{"compound": "Mg2CdZnO4", "space_group": "P4/mmm", "system": "V_Zn^×, 32-atom simulation cell, with respect to the elemental phases", "method": "r²SCAN+rVV10", "remark": "doubtful: it includes the strain energy of another functional's geometry", "formation energy [eV]": 3.95}
{"compound": "NbPd12Al3", "space_group": "P4/mmm", "system": "Zn_Pd (site 2 of 5), with 4.17% zinc", "method": "vdW-DF-C09", "density of states within about 0.4 eV of the Fermi level [states/eV per atom]": 0.379}
{"compound": "W2RuNi2Si4", "space_group": "P3m1", "system": "(11-20) surface, 7.8 Å film", "method": "HISS", "work function [eV]": 4.64}
{"compound": "(10-10) ScZnIn surface", "space_group": "P-62m", "system": "13.1-Å-thick slab", "method": "HSE", "density of states within about 0.2 eV of the Fermi level [states/eV per atom]": 0.473}
{"compound": "B4TeSe3S4", "space_group": "P1", "method": "HSE06+D3", "density [g/cm³]": 2.898, "mean distance to the nearest neighbour [Å]": 1.865, "lattice constant a [Å]": 6.071, "lattice constant b [Å]": 6.911, "lattice constant c [Å]": 8.461, "mean distance from Se to its nearest neighbour [Å]": 1.915}
{"compound": "Hg3Zn5S3Se5", "space_group": "P3m1", "system": "neutral Se-on-Zn antisite (site 4 of 5), 48-atom cell, from the pure elements", "method": "HSE", "formation energy [eV]": 3.38}
{"compound": "Zr3GaN", "space_group": "Cmcm", "method": "GGA-PBEsol", "bulk modulus [GPa]": 153}
{"compound": "MgPd2Cu", "system": "(110)-oriented film, thickness ≈ 11 Å", "method": "vdW-DF", "density of states within about 0.2 eV of the Fermi level [states/eV per atom]": 0.259}
{"compound": "NbRu2Al", "space_group": "Fm-3m", "system": "Sn substituting for Al, 1 in 8", "method": "rVV10", "density of states within about 0.4 eV of the Fermi level [states/eV per atom]": 0.298}
{"compound": "(11-20) Co3Zn surface", "space_group": "P-6m2", "system": "6.3-Å-thick slab", "method": "HSE", "remark": "doubtful: the cells may be in different spin or electronic states, so their differences needn't come from the stated change", "work function [eV]": 4.22}
{"compound": "(0001) TaCo2Ni surface", "space_group": "R-3m", "system": "18.5-Å-thick slab", "method": "r²SCAN", "work function [eV]": 5.04}
{"compound": "Sr2Au5Al5", "space_group": "Pmmm", "system": "Pd_Au (next to 6 Al), 1-in-10 replacement", "method": "r²SCAN+SOC", "remark": "doubtful: it includes the strain energy of another functional's geometry", "substitution energy [eV]": -0.42}
{"compound": "(110) HfAuIn surface", "space_group": "I4/mmm", "system": "9.5-Å-thick slab", "method": "r²SCAN", "work function [eV]": 4.41}
{"compound": "K5AuP2", "space_group": "R-3m", "system": "(11-20) surface, 5.6 Å film", "method": "GGA-PBEsol", "work function [eV]": 1.82}
{"compound": "BaCo2N2", "system": "(101) film, about 8 Å thick (on the ordered crystal's own axes), with Cu for the outermost Co", "method": "BEEF-vdW", "net magnetic moment [μB/atom]": 0.13}
{"compound": "Mg2YPd5", "space_group": "I4/mmm", "system": "In_Mg, 1-in-8 replacement", "method": "r²SCAN+SOC", "remark": "doubtful: it includes the strain energy of another functional's geometry", "substitution energy [eV]": 0.05}
{"compound": "SrCoNiP2", "space_group": "I-4m2", "method": "MACE-MPA-0 (machine-learned potential)", "elastic constant C44 [GPa]": 29.66, "Poisson's ratio (Hill average)": 0.302, "longitudinal speed of sound in a polycrystal [km/s]": 4.663, "transverse speed of sound in a polycrystal [km/s]": 2.485, "elastic Debye temperature [K]": 321.8}
{"compound": "γ′-TiCo3", "system": "Ca_Ti, 1-in-8 replacement", "method": "GGA-PBEsol", "density of states within about 0.4 eV of the Fermi level [states/eV per atom]": 1.241, "spin polarisation near the Fermi level [%]": -53.29, "net spin moment of the cell [μB]": 23.11, "largest spin moment on one atom [μB]": 1.124}
{"compound": "auricupride (AuCu3)", "system": "Ag_Cu, 1-in-24 replacement", "method": "r²SCAN", "density of states within about 0.4 eV of the Fermi level [states/eV per atom]": 0.283}
{"compound": "TaPd8", "space_group": "I4/mmm", "method": "r²SCAN", "density of states within about 0.2 eV of the Fermi level [states/eV per atom]": 0.697}
{"compound": "Ca3Mg3In2Ga", "system": "(10-10)-oriented film, approximately 14 Å thick, indexed in the ordered unit cell, with Sr on the outermost Ca sites", "method": "WC", "remark": "doubtful", "density of states within about 0.2 eV of the Fermi level [states/eV per atom]": 0.621}
{"compound": "Ca2Sn2Se3S", "space_group": "I4/mmm", "method": "r²SCAN", "density [g/cm³]": 4.655, "mean distance to the nearest neighbour [Å]": 2.942, "lattice constant a [Å]": 5.937, "lattice constant c [Å]": 11.87, "mean distance from S to its 6 nearest neighbours [Å]": 2.945, "mean distance from Se to its 6 nearest neighbours [Å]": 2.976}
{"compound": "A15 Ti3Ir", "system": "Re_Ir, 1-in-8 replacement", "method": "r²SCAN", "density of states within about 0.4 eV of the Fermi level [states/eV per atom]": 1.274}
{"compound": "Ni2Cu3Al3", "space_group": "P-62m", "system": "neutral Al-on-Ni antisite, 24-atom cell", "method": "LDA", "density of states within about 0.4 eV of the Fermi level [states/eV per atom]": 0.225}